DFT results

Formula  Symmetry  System  Method  Remark  Result
Ag3Ga  P-6m2  -  DFT-PBEsol  -  bulk modulus B 109 GPa
monoclinic ordered HgS0.4Se0.2Te0.4  No. 12  -  DFT (r2SCAN)  -  calculated density 9.426 g/cc; mean nearest-neighbour (NN) spacing 2.742 Å; lattice parameter a 13.72 Å; unit-cell edge length b 4.112 Å; unit-cell parameter c 10.11 Å; β angle of the conventional unit cell 120.0 degrees
hexagonal AgNi2In  No. 194  on the lattice of MgNi2In  DFT (r2SCAN)  -  basal-plane ρe-ph at room temperature 12.72 micro-ohm cm; phonon contribution to the c-axis resistivity at room temperature 11.33 micro-ohm cm; e-ph coupling constant 0.301; electron mean free path at room temperature 8.865 nm
monoclinic Ga2AlAsSeS2  No. 8  -  DFT-PBEsol  -  Hill-averaged shear modulus GH 25.29 GPa; VRH-averaged elastic modulus E 63.45 GPa; largest normal-mode wavenumber at the simulation cell's Brillouin-zone center 428.2 1/cm; enthalpy of mixing ΔH_mix from the Cm end members Ga2AlAsSe3 and Ga2AlAsS3 10.09 meV per atom; Poisson's ratio from the Hill-averaged bulk and shear moduli 0.254; longitudinal sound velocity vl (polycrystalline) 4.361 km s⁻¹
trigonal ordered InP0.25Sb0.75  No. 156  -  DFT (LDA)  -  computed band-gap energy 0.0 eV
Ba2PSbO6  Fm-3m  -  DFT-PBEsol  doubtful  hole effective mass (harmonic mean over directions) 0.964 m₀
monoclinic Mo3S3Se2Te  No. 8  -1.5% biaxial strain in the (001) plane  HSE06+D3(BJ)  -  computed band-gap energy 1.2 eV
Zn2Sb2O7  C2/m  -  MACE-MPA-0 (machine-learned potential)  -  formation energy from the elements -1.5 eV atom⁻¹